Simulation summary

transition-state theory on r2SCAN+rVV10 gives (ethylcyclopentadienyl)(pyrrolyl)ruthenium adsorbed on a-SiO$_2$ with an OH site density of 4.1 sites/nm² (1.45 nm² cell) (remark: not checked against measurements; one patch of a glass that a learned potential made; the slab has a lower form) an activation energy for molecular desorption from the Arrhenius equation at 250 °C of 1.40 eV, a log₁₀ of the Arrhenius prefactor for desorption of the intact molecule, in s⁻¹, at 250 °C of 18.8, a log10 of the first-order rate constant for molecular desorption in s⁻¹ at 150 °C of 2.0, a log10 of the first-order rate constant for molecular desorption in s⁻¹ at 250 °C of 5.2, a log10 of the first-order rate constant for molecular desorption in s⁻¹ at 350 °C of 7.4 and a log10 of the first-order rate constant for molecular desorption in s⁻¹ at 450 °C of 8.9. transition-state theory on ωB97M-V//r2SCAN+rVV10 gives tetrakis(dimethylamido)hafnium adsorbed on a full inhibitor layer of HCOOH (bound by HCOOH + NH2* → CHO2* + NH3; 4.3 per nm²) on amorphous Si$_3$N$_4$ with 4.3 NH$_2$ and 4.3 NH per 100 Å² of surface (1.16 nm² cell) (remark: not checked against measurements; one patch of a glass that a learned potential made; the slab has a lower form; with estimated vibrations) an activation energy for molecular desorption from the Arrhenius equation at 250 °C of 1.07 eV, a log10 of the first-order rate constant for molecular desorption in s⁻¹ at 150 °C of 8.7, a log10 of the first-order rate constant for molecular desorption in s⁻¹ at 250 °C of 11.2 and a log10 of the first-order rate constant for molecular desorption in s⁻¹ at 350 °C of 12.8. transition-state theory on optB88-vdW//r2SCAN+rVV10 gives HfCl4 adsorbed on a full inhibitor layer of trichloro(propyl)silane (bound by Si(nPr)Cl3 → SiC3H7Cl* + 2 Cl*; 1.3 per nm²) on clean (0001) surface of ruthenium (1.57 nm² cell) (remark: not checked against measurements; the inhibitors move aside, over an unknown barrier; with estimated vibrations) an activation energy for molecular desorption from the Arrhenius equation at 250 °C of 1.99 eV, a log10 of the first-order rate constant for molecular desorption in s⁻¹ at 150 °C of -6.1, a log10 of the first-order rate constant for molecular desorption in s⁻¹ at 250 °C of -1.6 and a log10 of the first-order rate constant for molecular desorption in s⁻¹ at 350 °C of 1.5. transition-state theory on optB88-vdW//r2SCAN+rVV10 predicts that HfCl4 adsorbed on a full inhibitor layer of diethyl sulfide (bound by Et2S → C2H5S* + C2H5*; 2.7 per nm²), less one molecule per cell, on clean (110) surface of tungsten (1.48 nm² cell) (remark: not checked against measurements; with estimated vibrations) has an activation energy for molecular desorption from the Arrhenius equation at 250 °C of 2.22 eV, a log10 of the first-order rate constant for molecular desorption in s⁻¹ at 150 °C of -8.1, a log10 of the first-order rate constant for molecular desorption in s⁻¹ at 250 °C of -3.0 and a log10 of the first-order rate constant for molecular desorption in s⁻¹ at 350 °C of 0.4. transition-state theory on HSE06-D3(BJ)//r2SCAN+rVV10 gives tricarbonyl(cycloheptatriene)molybdenum adsorbed on a full inhibitor layer of acetylacetone (enol) (bound by Hacac + OH* → C5H7O2* + H2O; 3.6 per nm²) on a-Al$_2$O$_3$ with an OH site density of 7.2 sites/nm² (1.11 nm² cell) (remark: not checked against measurements; one patch of a glass that a learned potential made; the slab has a lower form; with estimated vibrations) an activation energy for molecular desorption from the Arrhenius equation at 250 °C of 0.60 eV, a log10 of the first-order rate constant for molecular desorption in s⁻¹ at 150 °C of 10.8, a log10 of the first-order rate constant for molecular desorption in s⁻¹ at 250 °C of 12.2 and a log10 of the first-order rate constant for molecular desorption in s⁻¹ at 350 °C of 13.1.